Simulation summary

Q: What does HSE06 give for the (1 0 0) face of Pb2Sn2S3Te (space group P-1, No. 2) (t_film = 13.8 Å) (remark: doubtful: the cells may differ in a second way, such as a distortion that only some of them made, so their differences needn't come from the stated change)?
A: The calculated band gap is 1.30 eV.

Task: estimate the HSE06 result for cesium rubidium scandium sulfide (CsRbSc2S4) (space group Pm, No. 6).
Answer: energy of mixing from CsScS2 and RbScS2 in the R3m structure 4.663 meV/atom

Task: estimate the HSE06 result for the (0 0 1) face of anticotunnite Li2O (t_film = 14.6 Å).
Answer: calculated smallest direct gap 3.914 eV

Q: What does r2SCAN+SOC give for a palladium-for-rhodium substitution in intermetallic BaRh2In9 (space group P6/mmm, No. 191) (substitution level 1/4)?
A: The density of states within about 0.4 eV of the Fermi level is 0.308 states/eV per atom.

Task: estimate the PBEsol result for a tantalum-for-scandium substitution in intermetallic ScPt2Zn3 (space group P6/mmm, No. 191) (substitution level 1/6).
Answer: substitution energy 1.86 eV

Task: estimate the PBEsol result for the (10-10) face of strontium aluminum antimonide (Sr6AlSb2) (space group P-62m, No. 189) (t_film = 22.4 Å).
Answer: work function 2.61 eV

Task: estimate the MACE-MPA-0 (machine-learned potential) result for intermetallic Ni2Sn3 (space group R-3c, No. 167).
Answer: volume 20.2 Å³ per atom

Q: What does rVV10 give for a cadmium-for-magnesium substitution in intermetallic MgHfIr2 (space group P4/mmm, No. 123) (substitution level 1/8) (remark: doubtful: it includes the strain energy of another functional's geometry)?
A: The substitution energy is 1.20 eV.

Q: What does LAK give for TaWGeSi3 (space group P4mm)?
A: The density of states within about 0.4 eV of the Fermi level is 0.211 states/eV per atom.

Q: What does rev-vdW-DF2 give for an arsenic-for-oxygen substitution (site 2 of 3) in Y4S3O4 (space group Amm2, No. 38) (substitution level 1/12)?
A: The calculated widest gap near the Fermi level is 1.100 eV and the calculated gap between filled and empty levels is 0.000 eV.

Task: estimate the r2SCAN result for the (0 0 1) face of calcium rhodium phosphide (CaRhP) (space group P2_13, No. 198) (t_film = 6.1 Å).
Answer: work function 3.55 eV

Task: estimate the r2SCAN+rVV10 result for neutral interstitial copper in sodium magnesium copper fluoride (NaMgCuF6) (space group P312, No. 149) (27 atoms per supercell).
Answer: net spin moment of the cell 5 μB and largest spin moment on one atom 1.054 μB